First-principles data

With r2SCAN, we obtain for TaCo3 (I4/mmm, No. 139) an optical reflectance for 589 nm light of 59.69 %, an index of refraction n for 589 nm light of 4.791, an extinction coefficient at 589 nm of 3.742, an index of refraction n for 193 nm light of 1.247 and an extinction coefficient at 193 nm of 2.537. As measured, unstrained ZrSi2 (Cmcm) has a band gap of 0 eV (metallic, no gap). Calculations on C49 zirconium disilicide (-1% biaxial strain in the (010) plane) with PBEsol yield a calculated band gap E_g of 0.00 eV. Calculations on ScCo2Ga2 (I4/mmm, No. 139) (on the lattice of YCo2Ga2) with PBEsol yield an average DOS within approximately ±0.2 eV of the Fermi level of 0.693 states/eV per atom. With PBEsol+SOC, we obtain for Hf2ZrVO8 (P-42m, No. 111) a total magnetic moment per atom of 0.08 Bohr magnetons per atom. With r2SCAN+D3(BJ), we obtain for CsBrF2 (P63/mmc, No. 194) (on the lattice of CsIF2) a calculated band gap E_g of 3.62 eV. With PBEsol, we obtain for Sr2SnSb2 (Cmc21, No. 36) a K_0 of 34 GPa. Calculations on TiTaIrNi5 (Pmm2, No. 25) (-1% biaxial strain in the (010) plane) with LDA (remark: doubtful: the average over energy may be far from the value at the Fermi level itself, and can even change the other way) yield an average DOS within approximately ±0.2 eV of the Fermi level of 0.376 states/eV per atom. With r2SCAN, we obtain for MnFe2 (Fmmm, No. 69) (+1.6% biaxial strain in the (001) plane, other dimensions held) a total magnetic moment per atom of 1.82 Bohr magnetons per atom. Calculations on PdAlSn (R3m, No. 160) with PET-OMat-S (machine-learned potential) yield a mean atomic volume of 19.1 Å^3/atom. Calculations on Li4Ba2SrCaP4 (C2/m, No. 12) (-0.75% uniaxial strain along [100]) with PET-OMat-S (machine-learned potential) yield an E(ε) − E(0) of 0.219 meV/atom and a uniaxial stress (+ tensile, − compressive) of -0.409 GPa. With MS-PBEl, we obtain for Zr6CrAs2 (P-62m, No. 189) (at 5 GPa) an average DOS within approximately ±0.2 eV of the Fermi level of 0.779 states/eV per atom. With PBEsol, we obtain for LaAsSb (P4/nmm, No. 129) a K_0 of 69 GPa. Calculations on Hf3Fe4Ga (R-3m) with MACE-MPA-0 (machine-learned potential) yield a mean atomic volume of 14.5 Å^3/atom. With HSE06, we obtain for Mo8Cr (I4/mmm) a calculated band gap E_g of 0.00 eV. Calculations on CrPt9Ag2 (P4/mmm, No. 123) (no spin) with r2SCAN yield a mean atomic volume of 15.2 Å^3/atom. With PBE0@PBE, we obtain for a nanosheet of ordered W0.5Mo0.5O3 (+2% biaxial strain in its plane) a calculated lowest direct band-gap energy E_dir of 4.937 eV. With HSE06, we obtain for Ca3MgZn2N2As2 (Pm, No. 6) a crystal density of 4.049 g/cm3, a nearest-neighbor distance averaged over all atoms of 2.197 Å, a cell length a of 6.670 Å, a lattice parameter b of 3.765 Å, a unit-cell edge length c of 7.727 Å and an angle β between the conventional lattice vectors a and c of 106.7 °. Calculations on C6H10Cl4N4Ni (P-1) with rVV10 yield a mean atomic volume of 12.0 Å^3/atom. Calculations on Ba2CaSe2F2 (P-4m2) with SevenNet-0+D3(BJ) (machine-learned potential) yield a wavenumber of the lowest-lying optical phonon at the Brillouin zone centre (negative if imaginary) of 62.04 cm-1. Calculations on Co5Al (P-62m) with PBEsol yield an orbital contribution to the magnetic moment of the most magnetic element of 0.067 μ_B, a Poisson's ratio (Voigt–Reuss–Hill average) of 0.328, a polycrystalline longitudinal elastic wave velocity v_l of 6.232 km s⁻¹, a shear sound speed (polycrystalline) of 3.154 km s⁻¹ and an elastic-constant Debye temperature T_D of 477.7 K. With MACE-MPA-0 (machine-learned potential), we obtain for CsNaLaRuO6 (F-43m, No. 216) an E_f of -1.80 eV/atom. Calculations on Hf2ZrNbO8 (C2/m, No. 12) with PBEsol yield a mean atomic volume of 12.3 Å^3/atom. Calculations on LiZrRhGe (F-43m, No. 216) with PBEsol yield a mean atomic volume of 14.8 Å^3/atom. With rVV10, we obtain for alpha-O (C2/m) a maximum spin magnetic moment on a single atom of 0.645 μ_B. Calculations on Ba2HgSbBi (Cmc21) (+1.5% biaxial strain in the (001) plane) with r2SCAN yield a cell length a of 5.062 Å, a lattice parameter b of 18.98 Å, a unit-cell edge length c of 8.226 Å, a crystal density of 6.775 g/cm3, a nearest-neighbor distance averaged over all atoms of 3.226 Å and a minimum first-shell coordination distance d_min of Ba of 3.463 Å. Calculations on Rb2AsGeH (P21/m) with PBEsol yield a calculated band gap E_g of 0.20 eV. With LDA, we obtain for TiVSn2S8 (P-3m1) an average DOS within approximately ±0.4 eV of the Fermi level of 0.338 states/eV per atom, a degree of spin polarisation around E_F of 53.04 % and a maximum spin magnetic moment on a single atom of 1.077 μ_B. Calculations on Pt2In (I4/mmm, No. 139) (at 15 GPa) with HSE06 yield a mean atomic volume of 15.6 Å^3/atom. Calculations on Mg2GeS4 (P-3m1, No. 164) with MACE-MPA-0 (machine-learned potential) yield a K_0 of 54 GPa. With r2SCAN, we obtain for NiTa2Se6 (C2/m) an average DOS within approximately ±0.2 eV of the Fermi level of 0.164 states/eV per atom. With EAM (force field), we obtain for AuAl8 (I4/mmm, No. 139) (+1.5% biaxial strain in the (100) plane) an E(ε) − E(0) of 2.236 meV/atom and a mean in-plane normal stress in the tension-positive convention of 1.324 GPa. Calculations on ordered LuW0.5Mo0.5 (P4mm, No. 99) (-3% biaxial strain in the (100) plane) with PBEsol yield a mean atomic volume of 19.8 Å^3/atom.